Calculations on V3O4F2 in P1, #1 with r2SCAN+U yield a hole mass 26° off [1−10] of 1.8 m_0, a hole mass 9° off [111] of 5.6 m_0 and a hole mass 18° off [01−1] of 7.3 m_0. With r2SCAN+rVV10, we obtain for FrSbCl4 in C2/m a hole effective mass along b of 0.99 m_0 and a mh* (4° from a) of 19 m_0. Calculations on TiRh2Ag2S6 in C2/m, #12 with r2SCAN yield a hole effective mass along b of 0.58 m_0, a hole effective mass along the c axis of 0.89 m_0 and a mh* (⊥ bc plane) of 3.1 m_0. Calculations on cesium tetrabromogallate in Pnma, #62 with r2SCAN+rVV10 yield a hole effective mass along b of 1.4 m_0, a hole effective mass along the c axis of 26 m_0 and a hole effective mass along a of 43 m_0. With r2SCAN+U+rVV10, we obtain for IrCoRbCl6 in C2, #5 a mh* (5° from a) of 4.4 m_0, a hole effective mass along b of 6.4 m_0 and a m* of holes at 5° from the normal to (001) of 11 m_0. Calculations on Tl2NaF3 in Immm, #71 with r2SCAN+rVV10 yield a hole effective mass along a of 0.34 m_0, a hole effective mass along b of 0.49 m_0 and a hole effective mass along the c axis of 25 m_0. With r2SCAN+rVV10, we obtain for P3N3Cl3F3 in Cmc21 a hole effective mass along a of 14 m_0, a hole effective mass along the c axis of 16 m_0 and a hole effective mass along b of 24 m_0. Calculations on ThBiNSe2 in P4/nmm, #129 with r2SCAN+rVV10 yield a valence-band hole effective mass within the ab plane of 0.98 m_0. With r2SCAN+U+rVV10, we obtain for CsMnI2Cl in P4/mmm a valence-band hole effective mass within the ab plane of 0.69 m_0 and a hole effective mass along the c axis of 11 m_0. Calculations on (C4H4N2)(C6H2O4Cl2) in P-1, #2 with r2SCAN+rVV10 yield a hole mass 11° off [110] of 4.6 m_0 and an effective mass of holes at 23° to the bc-plane normal of 8.2 m_0. Calculations on CaVP4O12 in C2/c with r2SCAN+U yield a hole effective mass along the c axis of 5.6 m_0 and a hole effective mass along b of 7.8 m_0. With r2SCAN+U, we obtain for VNbCa2O6 in P-1, #2 a m* of holes at 3° from the normal to (001) of 4.5 m_0, a m*h (∥ [110]) of 6.5 m_0 and a hole mass 3° off [1−10] of 9.8 m_0.